Na3TaNb2O9 [P-3m1], at 15 GPa by PBE => dilatation ΔV/V -6.697 %
WTiS₃Se [P3m1], P = 3 GPa by rev-vdW-DF2 => dilatation ΔV/V -5.463 %
Hf₂WMo₃N₆ [P3m1], P = 4 GPa by r2SCAN => dilatation ΔV/V -1.196 %
GeZn2PSb [P4mm], at 1.5 GPa by PBE => dilatation ΔV/V -2.973 %
KBiTi2O6 [P4/mmm], at 10 GPa by PBEsol => dilatation ΔV/V -4.675 %
AlB5N6 [P-6m2], at 1 GPa by PBE+D3(BJ) => dilatation ΔV/V -2.939 %
RhCuAl₄ [P4/mmm], P = 10 GPa by r2SCAN => dilatation ΔV/V -7.308 %
CaFe₂HfO₆ [R32], P = 6 GPa by PBEsol => dilatation ΔV/V -7.209 %
Ba₃ZnP₂S [P4/mmm], P = 1 GPa by PBE => dilatation ΔV/V -2.696 %
MgGe₂PbO₅ [P3m1], P = 1.5 GPa by rVV10 => dilatation ΔV/V -3.865 %
CaSrTi2O6 [P4/mmm], at 3 GPa by r2SCAN => dilatation ΔV/V -1.507 %
MgAl₂CGe [P3m1], P = 4.5 GPa by r2SCAN => dilatation ΔV/V -4.507 %